Task: estimate the r2SCAN+rVV10 result for TiCl4(ads) on a-HfO2, OH site density 6.7 /nm² (non-dissociative adsorption, θ = 0.84 nm⁻²) (remark: one small patch, and a learned potential made the glass; a bond of the surface opens).
Answer: total Bader charge summed over the adsorbate atoms, net of nuclear charge -0.45 e and adsorption-induced change in vacuum level, ΔE_vac 1.45 eV

Q: What does HSE06 at r2SCAN's lattice give for interstitial N in alpha-Al2O3 [R-3c] (charge -1, C1 symmetry, local vibrational mode: the 2nd highest of 2) (remark: its lab check passed, but had no case like this; may lie within the host's longitudinal optical band)?
A: The ω_harm is 898 1/cm.

Q: What does r2SCAN ΔSCF on r2SCAN+rVV10 geometries give for a C atom (bonded to 3 H and N; one of 6 alike) of intact adsorbed HfCp(NMe2)3 on bare Rh(111) (coverage 1.01 per nm²) (remark: its lab check passed, but had no case like this)?
A: The C 1s XPS peak position on a Fermi-referenced binding-energy scale calibrated with one measured line is 285.47 eV.

Task: estimate the LC-ωPBE-D3(BJ)/SMD//B3LYP-D4 result for the cleavage of the Ge–Si bond by H3PO4 in water for the Ge(SiH3)(OH)2-SiH3 cluster model of SiGe (direct mechanism with no adduct intermediate, 3 additional explicit waters, etchant concentration 1 mol/L) (remark: this method missed its lab check; the change with temperature is unreliable; ωB97M-V's barriers for Ge and SiGe are far above those from measured etch rates).
Answer: log10 of the per-bond transition state theory rate in s⁻¹ at 80 °C in 1 M etchant -14.0 and log10 of the per-bond transition state theory rate in s⁻¹ at 160 °C in 1 M etchant -11.2

Q: What does r2SCAN give for a Ga atom (bonded to 4 O; 2.56 Å from the defect) at an O vacancy holding two H (charge 0; as two H on metals; the missing O was bonded to 2 In, 1 Ga and 1 Zn; nearest metals In at 2.1 Å, Zn at 2.2 Å, Ga at 2.3 Å, In at 2.6 Å and Zn at 3.0 Å) in a-InGaZnO4 (remark: such values missed their lab check; a learned potential made the glass)?
A: The nuclear quadrupole coupling constant C_Q of ⁷¹Ga is 18.7 MHz and the EFG tensor asymmetry is 0.34.

Q: What does rev-vdW-DF2 give for the band of the twist of CH2 bonded to C and N (mixed with the rock of CH3 bonded to C; the lower in wavenumber of 2 such; 2 modes per cell) at the reacting site after the step O-H* + Hf(NEtMe)4 → O-Hf(NEtMe)3* + HNEtMe on 2×1-reconstructed (100) face of germanium with each row consisting of identically oriented OH–Ge–Ge–H dimers (cell covering 1.3 square nanometres) (remark: not checked against measurements; the product may have lower forms)?
A: The out-of-plane IR intensity per cell is 0.7 km/mol.

Task: estimate the harmonic transition-state theory on rev-vdW-DF2 result for SiBrCl3* → SiCl3* + Br* on the Si-terminated Mo3Si(110) surface (remark: this method missed its lab check on barriers; an adsorbed state has a lower form, perhaps behind a barrier; DFT didn't follow the whole path).
Answer: log₁₀ of the forward rate constant k_f (s⁻¹) at 200 °C 10.6, log₁₀ of the forward rate constant k_f (s⁻¹) at 300 °C 10.9 and log₁₀ of the forward rate constant k_f (s⁻¹) at 400 °C 11.1

Q: What does DD-RSH-CAM give for an aluminum interstitial (Al_i) in rutile O2Ti [P4_2/mnm] (remark: a lower state may be missing; this method missed its lab check)?
A: The (+3/+2) defect level above the top of the valence band is 3.33 eV and the (+3/+2) defect level below the bottom of the conduction band is 0.76 eV.

Task: estimate the r2SCAN+rVV10//rev-vdW-DF2 result for the step in which adsorbed CH3C(CH3)O and adsorbed O react to give adsorbed CH3C(CH2)O and adsorbed OH on Mo(110) (remark: not checked against measurements).
Answer: reaction energy at infinite separation of the adsorbed species 0.44 eV

Task: estimate the rev-vdW-DF2//r2SCAN+rVV10 result for the etch step (*O)2SiF2 + CHF3(g) → (*O)SiF3 + *OCHF2 (CHF3 breaking the Si-O back bond; once the site has reacted with 1 HF) on α-cristobalite SiO2 cut along the (101) plane and hydroxylated to 4.9 Q³ Si–OH groups per nm² (computational cell spanning 1.63 nm² in the surface plane) (remark: not checked against measurements).
Answer: adsorption energy E_ads before reaction (negative = exothermic) -0.24 eV, reaction energy from separated reactants to product 0.04 eV and ΔE_rxn (separated reactants → product, best site found) -0.09 eV

Q: What does PBEsol give for a nickel interstitial (Ni_i) in wurtzite GaN (q = +2, spin state 2S = 2)?
A: The d(Ni–N) for the 3 closest N atoms is 2.04 angstrom, the harmonic nickel–nitrogen stretch constant for the 3 closest nitrogen atoms is 5.2 eV/Å², the d(Ni–Ga) for the 3 closest Ga atoms is 2.28 angstrom, the harmonic nickel–gallium stretch constant for the 3 closest gallium atoms is 9.0 eV/Å², the Ni–N distance (4th to 6th nearest N atoms) is 2.42 angstrom and the k_stretch(Ni–N) for the 4th–6th nearest N is -0.4 eV/Å².

Task: estimate the r2SCAN+rVV10 result for the reaction Si-H* + SiH3Cl → Si-SiH2Cl* + H2 on Si(100)-(2×1):H with one H per dimer atom (cell footprint 1.18 nm²).
Answer: H-H separation at the saddle point (bond formed in the reaction) 1.09 angstrom, Si-Si separation at the saddle point (bond formed in the reaction) 2.51 angstrom, shorter of the two scissile silicon–hydrogen bond distances at the transition state 1.63 angstrom, longer of the two scissile Si–H bond lengths in the TS geometry 1.83 angstrom and lower bound on the imaginary frequency of the transition state 1038 1/cm